First-principles data

Task: estimate the DFT (r2SCAN) result for Ta2Cr3Co (R-3m).
Answer: absorption of a small sphere in water (400 to 700 nm) 9.3 μm²/μm³ and absorption of a small sphere in water (700 to 1350 nm) 3.0 μm²/μm³

Q: What does r2SCAN+rVV10 give for Pt$_2$Te$_4$Cl (R$\bar{3}$m)?
A: The absorption of a small sphere in water (400 to 700 nm) is 12 μm²/μm³ and the absorption of a small sphere in water (700 to 1350 nm) is 4.2 μm²/μm³.

Q: What does DFT (r2SCAN) give for SrMg$_2$Cu$_2$Sn$_2$ (R$\bar{3}$m)?
A: The absorption of a small sphere in water (400 to 700 nm) is 9.6 μm²/μm³ and the absorption of a small sphere in water (700 to 1350 nm) is 5.4 μm²/μm³.

Task: estimate the DFT (r2SCAN) result for FeCo$_3$ (Immm).
Answer: absorption of a small sphere in water (400 to 700 nm) 15 μm²/μm³ and absorption of a small sphere in water (700 to 1350 nm) 5.6 μm²/μm³

Q: What does DFT (r2SCAN) give for Y2Zr3Zn2 (R3m)?
A: The absorption of a small sphere in water (400 to 700 nm) is 13 μm²/μm³ and the absorption of a small sphere in water (700 to 1350 nm) is 4.2 μm²/μm³.

Q: What does DFT (r2SCAN) give for Ba2Au6ZnGa (R-3m)?
A: The absorption of a small sphere in water (400 to 700 nm) is 26 μm²/μm³ and the absorption of a small sphere in water (700 to 1350 nm) is 6.0 μm²/μm³.

Task: estimate the DFT (r2SCAN) result for Yb$_4$Rh$_7$Sb$_6$ (Im$\bar{3}$m).
Answer: absorption of a small sphere in water (400 to 700 nm) 18 μm²/μm³ and absorption of a small sphere in water (700 to 1350 nm) 5.3 μm²/μm³

Q: What does r2SCAN+rVV10 give for La$_6$SbS$_5$ (C2/m)?
A: The absorption of a small sphere in water (400 to 700 nm) is 21 μm²/μm³ and the absorption of a small sphere in water (700 to 1350 nm) is 25 μm²/μm³.

Q: What does DFT (r2SCAN) give for Sr2Pt4SbAs3 (P-4m2)?
A: The absorption of a small sphere in water (400 to 700 nm) is 24 μm²/μm³ and the absorption of a small sphere in water (700 to 1350 nm) is 6.8 μm²/μm³.

Task: estimate the DFT (r2SCAN) result for Ca2AgGa3 (Cm).
Answer: absorption of a small sphere in water (400 to 700 nm) 15 μm²/μm³ and absorption of a small sphere in water (700 to 1350 nm) 5.0 μm²/μm³

Task: estimate the DFT (r2SCAN) result for LiLuPtPb (F$\bar{4}$3m).
Answer: absorption of a small sphere in water (400 to 700 nm) 8.8 μm²/μm³ and absorption of a small sphere in water (700 to 1350 nm) 2.3 μm²/μm³

Task: estimate the DFT (r2SCAN) result for Yb$_2$Ni$_3$B$_6$ (Cmmm).
Answer: absorption of a small sphere in water (400 to 700 nm) 19 μm²/μm³ and absorption of a small sphere in water (700 to 1350 nm) 4.5 μm²/μm³

Q: What does DFT (r2SCAN) give for Sr$_2$MgIn$_3$ (Fmmm)?
A: The absorption of a small sphere in water (400 to 700 nm) is 23 μm²/μm³ and the absorption of a small sphere in water (700 to 1350 nm) is 4.2 μm²/μm³.

Task: estimate the DFT (r2SCAN) result for Fe$_7$Ir (Im$\bar{3}$m).
Answer: absorption of a small sphere in water (400 to 700 nm) 14 μm²/μm³ and absorption of a small sphere in water (700 to 1350 nm) 5.1 μm²/μm³

Task: estimate the DFT (r2SCAN) result for Cu$_3$TeS$_4$ (Pmn2$_1$).
Answer: absorption of a small sphere in water (400 to 700 nm) 22 μm²/μm³ and absorption of a small sphere in water (700 to 1350 nm) 4.8 μm²/μm³

Q: What does DFT (r2SCAN) give for Ni12GeSi3 (P4/mmm)?
A: The absorption of a small sphere in water (400 to 700 nm) is 16 μm²/μm³ and the absorption of a small sphere in water (700 to 1350 nm) is 2.2 μm²/μm³.